First-principles data

At the HISS + transition-state theory with r2SCAN prefactors level, an O vacancy in amorphous In-Ga-Zn oxide (In:Ga:Zn = 1:3:2) (168-atom sample no. 4) (remark: a learned potential made the glass; not checked against measurements; corrected for the glass's own relaxation) shows an activation energy of the defect's diffusivity (charge +2, 100 to 400 °C) of 1.93 eV and a log10 of the diffusivity's Arrhenius prefactor in cm²/s (charge +2, 100 to 400 °C) of -0.6.